{"compound": "hexagonal titanium oxyfluoride", "space_group": "P6̄m2", "method": "r²SCAN", "net magnetic moment [μB/atom]": 0.0}
{"compound": "monoclinic F5 Na1 Ti1", "space_group": "C2/c", "method": "r²SCAN", "net magnetic moment [μB/atom]": 0.0}
{"compound": "rhombohedral B2 Ba1 Ce1 O6", "space_group": "R3̄", "method": "r²SCAN", "net magnetic moment [μB/atom]": 0.0}
{"compound": "orthorhombic silver bromide", "space_group": "Cmcm", "method": "r²SCAN", "net magnetic moment [μB/atom]": 0.0}
{"compound": "tetragonal Po1 Si1 Zr1", "space_group": "P4/nmm", "method": "rev-vdW-DF2", "net magnetic moment [μB/atom]": 0.0}
{"compound": "monoclinic As1 Os1 Te1", "space_group": "P2₁/c", "method": "r²SCAN", "net magnetic moment [μB/atom]": 0.0}
{"compound": "orthorhombic Ag1 In1 S4 Sn1", "space_group": "Imma", "method": "r²SCAN", "net magnetic moment [μB/atom]": 0.0}
{"compound": "orthorhombic vanadium pentoxide", "space_group": "Cmm2", "method": "r²SCAN", "net magnetic moment [μB/atom]": 0.0}
{"compound": "monoclinic Ac1 O4 Ta1", "space_group": "P2₁/c", "method": "r²SCAN", "net magnetic moment [μB/atom]": 0.0}
{"compound": "orthorhombic Li1 Nd1 O6 Ti2", "space_group": "Pmc2₁", "method": "r²SCAN", "remark": "4f moments left out", "net magnetic moment [μB/atom]": 0.0}
{"compound": "monoclinic Al1 Re1 Si1", "space_group": "C2/m", "method": "r²SCAN", "net magnetic moment [μB/atom]": 0.0}
{"compound": "cubic In1 Po1", "space_group": "Fm3̄m", "method": "r2SCAN+rVV10", "net magnetic moment [μB/atom]": 0.0}